Simulation summary

| Compound | Symmetry | Case | Functional | Undoped Seebeck coefficient at 300 K (scattering rate proportional to the DOS) [uV/K] |
|---|---|---|---|---|
| CdGa6GeAs8 | F-43m | temperature: 300 | scattering in proportion to the density of states in r²SCAN with spin-orbit coupling | -96 |